DFT results

Crystal	Symmetry	System	Functional	Remark	Density of electronic states g(E) within roughly 0.2 eV on either side of the Fermi level [states/eV per atom]
CoPtSi2 (010)	Pmc21	11.8 Å film	PBEsol	-	0.312
molybdenum mononitride (11-20)	P63/mmc	4.3 Å film	r2SCAN	doubtful	0.408
fluorite-type Al2Cu	Fm-3m	(110) surface, 6.1 Å film	PBEsol	-	0.437
beta′-CuZn (110)	-	8.4 Å film	LDA	doubtful	0.347